Calculated properties

The reaction Mn* + 2 Cl* + 2 PF3(g) → Mn vacancy + MnCl2(PF3)2(g) at a top Mn atom (originally bonded to 5 Cl) on (10-14)-oriented MnCl2 surface (cell area 1.58 nm²) was studied in RPBE//r2SCAN+rVV10 (remark: not checked against measurements), where its energy of the overall reaction per atom removed equals 0.98 eV.